Simulation summary

Calculations on SrCa2SnO [P4/mmm, #123] with r2SCAN yield a theoretical energy gap of 0.0 eV.

Experiment gives ZnGa2O4 (spinel, Fd-3m) at ambient pressure a refractive index of 1.936 (single crystal, at 800 nm, ellipsometry). With HSE06+BSE, we obtain for spinel zinc gallium oxide [Fd-3m, #227] (P = 1.5 GPa) an index of refraction n at a wavelength of 589 nm accounting for electron-hole attraction of 1.963.